{"compound": "rhombohedral Sb2Te3", "space_group": "R-3m", "system": "Mo on Sb's site", "method": "DD-RSH-CAM", "distance from the Mo atom to its nearest neighbour, Te (charge 0) [Å]": 2.82, "displacement of the Mo atom from the lattice site (charge 0) [Å]": 0.26}
{"compound": "trigonal Te", "space_group": "P3121", "system": "Mo interstitial defect (Mo_i)", "method": "r2SCAN+rVV10", "distance from the Mo atom to its nearest neighbour, Te (charge +3) [Å]": 2.61, "distance from the Mo atom to its nearest neighbour, Te (charge +2) [Å]": 2.69}
{"compound": "rhombohedral GeTe", "system": "Mo on the Ge site (MoGe)", "method": "r2SCAN+rVV10", "distance from the Mo atom to its nearest neighbour, Te (charge +1) [Å]": 2.82, "displacement of the Mo atom from the lattice site (charge +1) [Å]": 0.30}